Simulation summary

Compound; Space group; Functional; Bulk modulus [GPa]; experimental value
Zr2(AsO4)2(SO4); Pc; r²SCAN+rVV10; 33; -
Al3MnHf2; R-3m, no. 166; r2SCAN; 121; -
In3Te; R-3m, no. 166; r²SCAN+rVV10; 40; -
Sn4Mg4Ca3; Immm, no. 71; r2SCAN; 45; -
Pb4SnS5; R-3m; r2SCAN; 58; -
C15 HfFe2; Fd-3m; r2SCAN; 154; -
ScSbS3; P2_1/m, no. 11; r2SCAN; 25; -
rock-salt SrO; Fm-3m; r2SCAN; 94; bulk modulus = 91 GPa (NaCl type, mean cation polyhedral modulus, equals crystal's by symmetry)
Zn2Ag4Y; I4/mmm, no. 139; r2SCAN; 95; -
La3SiSb; Pnma; r²SCAN+rVV10; 54; -
Ti3Al2; R-3m; r2SCAN; 116; -
Al2Co3Fe; P-3m1, no. 164; r²SCAN+rVV10; 198; -
Al2SiTe; Pna2_1, no. 33; r2SCAN; 58; -
orthorhombic perovskite NGO; -; r2SCAN; 187; bulk modulus = 177 GPa (GdFeO3-type perovskite, isothermal, from high-pressure compression)
MoTa2B2; P4/mbm, no. 127; r2SCAN; 294; -
zirconium tungstate; C2/c, no. 15; r²SCAN+rVV10; 112; ZrW2O8 (cubic, P213): bulk modulus = 72.5 GPa